Calculated properties

Formula  Case  Functional  Remark  Result
Si substituting for Ir at the metastable form of the coincidence interface of IrAl(110) with O-terminated α-quartz SiO2(0001)  area per solute 1.27 nm², supercell with 10:6 surface cells, rotation angle 0°, in-plane strains in SiO2 of 1.4% and -0.6%  DFT (PBEsol)  not checked against measurements; an idealized interface, with no sites tried inside the SiO2; the partner has distorted; the clean interface may be only metastable  min E_seg vs. substitutional solute in bulk IrAl (E_seg < 0: segregation favored) -5.70 eV
Cu substituting for Al at the Σ3 (112)[1-10] symmetric tilt grain boundary in CsCl-type IrAl  substituting on the most compressed Al site, one solute atom per 0.88 nm²  r2SCAN meta-GGA  not checked against measurements  bulk-to-segregation-site energy difference for the solute, substitutional in bulk IrAl as reference (negative = exothermic segregation) 0.39 eV
Al on the Ir site at the coincidence interface between IrAl(110) and Ta-terminated TaN(0001) in the WC structure  interface area per antisite atom 1.14 nm², commensurate at 9:16 surface cells, 5.9° twist, TaN strains -0.4% / -4.2%  RPBE  not checked against measurements; an idealized interface, with no sites tried inside the TaN  min E_seg vs. substitutional solute in bulk IrAl (E_seg < 0: segregation favored) -0.58 eV